Simulation summary

* (100) Ta₅Au surface in Cmmm, 3.4 Å film: PET-MAD-S 1.6 (machine-learned potential) surface energy σ 2.77 J/m2
* (010) SrH₂PbO₂Br₂ surface in Cm, 6.0 Å film: HSE06 surface energy σ 0.41 J/m2
* (010) Ba₂ThAg₂Se₅ surface in C2/m, 6.5 Å film: PET-OMat-S (machine-learned potential) surface energy σ 0.61 J/m2
* (101̄0) SrNi₃Ge₂ surface in P6₃/mmc, 3.5 Å film: PBEsol surface energy σ 1.72 J/m2
* MgMn2Rh3 in P4/mmm, (110) surface, 8.5 Å film: HSE06 (remark: doubtful: it includes the strain energy of another functional's geometry) surface energy σ 1.65 J/m2
* (112̄0) RuNi₂Cu surface in P6̄m2, 5.1 Å film: SevenNet-l3i5 (machine-learned potential) surface energy σ 2.19 J/m2
* (100) Hg₃STe₂ surface in Imm2, 11.2 Å film: r2SCAN surface energy σ 0.15 J/m2
* (101) TlSe-type thallium monosulfide surface, 5.1 Å film: PBEsol surface energy σ 0.23 J/m2
* (010) NaBi₂NbO₆ surface in P2₁/c, 9.1 Å film: GAM (remark: doubtful: it includes the strain energy of another functional's geometry) surface energy σ 0.35 J/m2
* LaZrAs in P4/nmm, (001) surface, 8.2 Å film: LDA (VWN) (remark: doubtful: it includes the strain energy of another functional's geometry) surface energy σ 0.79 J/m2
* (112̄0) WMoCrC₃ surface in P3m1, 5.7 Å film: PBEsol surface energy σ 3.77 J/m2
* (001) ScRhAs surface in Pnma, 15.0 Å film: r2SCAN surface energy σ 1.74 J/m2